With r2SCAN, we obtain for Mg3Sc5 in P4/mmm a mean net atomic charge of Sc from Bader analysis of 0.61 e and a mean net atomic charge of Mg from Bader analysis of -0.70 e.
Calculations on Al4CoLaSi2 in P4/mmm with r2SCAN yield a mean net atomic charge of La from Bader analysis of 1.42 e, a mean net atomic charge of Co from Bader analysis of -4.10 e, a mean net atomic charge of Al from Bader analysis of 1.64 e and a mean net atomic charge of Si from Bader analysis of -1.94 e.
With r2SCAN, we obtain for Ba2PtAu in P21/m a mean net atomic charge of Ba from Bader analysis of 1.23 e, a mean net atomic charge of Pt from Bader analysis of -1.41 e and a mean net atomic charge of Au from Bader analysis of -1.05 e.
Calculations on Co3Mn3Nb2O16 in P1 with r2SCAN+U yield a mean net atomic charge of Co from Bader analysis of 1.58 e, a mean net atomic charge of Mn from Bader analysis of 2.00 e, a mean net atomic charge of Nb from Bader analysis of 2.87 e and a mean net atomic charge of O from Bader analysis of -1.03 e.
With r2SCAN, we obtain for ordered Sr0.8Ca0.2 in C2/m a mean net atomic charge of Sr from Bader analysis of 0.30 e and a mean net atomic charge of Ca from Bader analysis of -1.18 e.
With r2SCAN, we obtain for Ca3Zn2Si2 in C2/m a mean net atomic charge of Ca from Bader analysis of 1.35 e, a mean net atomic charge of Zn from Bader analysis of -0.58 e and a mean net atomic charge of Si from Bader analysis of -1.45 e.
With r2SCAN, we obtain for MnPd9V2 in P4/mmm a mean net atomic charge of V from Bader analysis of 1.29 e, a mean net atomic charge of Mn from Bader analysis of 0.95 e and a mean net atomic charge of Pd from Bader analysis of -0.39 e.
Calculations on Ga4IrLa2Rh3 in P-4m2 with r2SCAN yield a mean net atomic charge of La from Bader analysis of 1.61 e, a mean net atomic charge of Rh from Bader analysis of -0.80 e, a mean net atomic charge of Ir from Bader analysis of -1.17 e and a mean net atomic charge of Ga from Bader analysis of 0.09 e.
With r2SCAN+rVV10, we obtain for ordered NbSe0.5S1.5 in P3m1 a mean net atomic charge of Nb from Bader analysis of 1.68 e, a mean net atomic charge of Se from Bader analysis of -0.71 e and a mean net atomic charge of S from Bader analysis of -0.88 e.
With r2SCAN+rVV10, we obtain for Bi2In2Y5 in Cmce a mean net atomic charge of Y from Bader analysis of 1.55 e, a mean net atomic charge of In from Bader analysis of -2.04 e and a mean net atomic charge of Bi from Bader analysis of -1.84 e.
Calculations on PtRu3Sc4 in R-3m with r2SCAN yield a mean net atomic charge of Sc from Bader analysis of 1.53 e, a mean net atomic charge of Ru from Bader analysis of -1.43 e and a mean net atomic charge of Pt from Bader analysis of -1.85 e.
With r2SCAN+U+rVV10, we obtain for Br5FePb in C2/c a mean net atomic charge of Pb from Bader analysis of 1.23 e, a mean net atomic charge of Fe from Bader analysis of 1.43 e and a mean net atomic charge of Br from Bader analysis of -0.53 e.
With r2SCAN, we obtain for AgVZr2 in P4/mmm a mean net atomic charge of Zr from Bader analysis of 0.84 e, a mean net atomic charge of V from Bader analysis of -0.54 e and a mean net atomic charge of Ag from Bader analysis of -1.15 e.
Calculations on Cu2MnO8P2 in P1 with r2SCAN+U yield a mean net atomic charge of Cu from Bader analysis of 1.30 e, a mean net atomic charge of Mn from Bader analysis of 1.61 e, a mean net atomic charge of P from Bader analysis of 3.87 e and a mean net atomic charge of O from Bader analysis of -1.49 e.
Calculations on Bi2CaO5 in Cmcm with r2SCAN yield a mean net atomic charge of Ca from Bader analysis of 1.62 e, a mean net atomic charge of Bi from Bader analysis of 2.21 e and a mean net atomic charge of O from Bader analysis of -1.21 e.
Calculations on Au4GaSn in C2/m with r2SCAN yield a mean net atomic charge of Au from Bader analysis of -0.39 e, a mean net atomic charge of Ga from Bader analysis of 0.74 e and a mean net atomic charge of Sn from Bader analysis of 0.83 e.
With r2SCAN+rVV10, we obtain for Ag2Cl6Th in Pnnm a mean net atomic charge of Ag from Bader analysis of 0.63 e, a mean net atomic charge of Th from Bader analysis of 2.61 e and a mean net atomic charge of Cl from Bader analysis of -0.65 e.
Calculations on RhSc3Si3 in C2/m with r2SCAN yield a mean net atomic charge of Sc from Bader analysis of 1.52 e, a mean net atomic charge of Rh from Bader analysis of -1.45 e and a mean net atomic charge of Si from Bader analysis of -1.04 e.
Calculations on Ca2CrMnO6 in P-1 with r2SCAN+U yield a mean net atomic charge of Ca from Bader analysis of 1.60 e, a mean net atomic charge of Mn from Bader analysis of 2.02 e, a mean net atomic charge of Cr from Bader analysis of 2.08 e and a mean net atomic charge of O from Bader analysis of -1.22 e.
Calculations on Pd9V2Zr in R-3m with r2SCAN yield a mean net atomic charge of Zr from Bader analysis of 1.81 e, a mean net atomic charge of V from Bader analysis of 1.25 e and a mean net atomic charge of Pd from Bader analysis of -0.48 e.
With r2SCAN, we obtain for NiRuY6 in Pmc2_1 a mean net atomic charge of Y from Bader analysis of 0.96 e, a mean net atomic charge of Ni from Bader analysis of -2.65 e and a mean net atomic charge of Ru from Bader analysis of -3.09 e.
With r2SCAN, we obtain for CaCuNiSi in R3m a mean net atomic charge of Ca from Bader analysis of 1.40 e, a mean net atomic charge of Ni from Bader analysis of -0.72 e, a mean net atomic charge of Cu from Bader analysis of -0.43 e and a mean net atomic charge of Si from Bader analysis of -0.25 e.
Calculations on Ag(IO3)2 in P21 with r2SCAN yield a mean net atomic charge of Ag from Bader analysis of 1.13 e, a mean net atomic charge of I from Bader analysis of 2.69 e and a mean net atomic charge of O from Bader analysis of -1.09 e.
Calculations on AgNi4Se8 in F-43m with r2SCAN yield a mean net atomic charge of Ag from Bader analysis of 0.30 e, a mean net atomic charge of Ni from Bader analysis of 0.52 e and a mean net atomic charge of Se from Bader analysis of -0.30 e.
Calculations on La2Pt2Sn in P4/mbm with r2SCAN yield a mean net atomic charge of La from Bader analysis of 1.55 e, a mean net atomic charge of Pt from Bader analysis of -1.36 e and a mean net atomic charge of Sn from Bader analysis of -0.38 e.
Calculations on C14H14FeO7 in P21 with r2SCAN+rVV10 yield a mean net atomic charge of Fe from Bader analysis of 0.88 e, a mean net atomic charge of H from Bader analysis of 0.06 e, a mean net atomic charge of C from Bader analysis of 0.46 e and a mean net atomic charge of O from Bader analysis of -1.17 e.
Calculations on Nb2VRh in Ama2 with r2SCAN yield a mean net atomic charge of Nb from Bader analysis of 0.60 e, a mean net atomic charge of V from Bader analysis of 0.68 e and a mean net atomic charge of Rh from Bader analysis of -1.87 e.
Calculations on TiAu2Zn in Fm-3m with r2SCAN yield a mean net atomic charge of Ti from Bader analysis of 1.56 e, a mean net atomic charge of Au from Bader analysis of -1.01 e and a mean net atomic charge of Zn from Bader analysis of 0.46 e.
Calculations on IrZn11Zr in C2/m with r2SCAN yield a mean net atomic charge of Zr from Bader analysis of 1.52 e, a mean net atomic charge of Ir from Bader analysis of -1.34 e and a mean net atomic charge of Zn from Bader analysis of -0.02 e.
With r2SCAN+rVV10, we obtain for Ba3OSb in Cmcm a mean net atomic charge of Ba from Bader analysis of 1.11 e, a mean net atomic charge of Sb from Bader analysis of -1.86 e and a mean net atomic charge of O from Bader analysis of -1.48 e.
With r2SCAN, we obtain for Ga2PdRhSc4 in R-3m a mean net atomic charge of Sc from Bader analysis of 1.53 e, a mean net atomic charge of Rh from Bader analysis of -1.95 e, a mean net atomic charge of Pd from Bader analysis of -1.72 e and a mean net atomic charge of Ga from Bader analysis of -1.23 e.
Calculations on Fe6MgSc12 in Im-3 with r2SCAN yield a mean net atomic charge of Sc from Bader analysis of 1.11 e, a mean net atomic charge of Mg from Bader analysis of -1.80 e and a mean net atomic charge of Fe from Bader analysis of -1.92 e.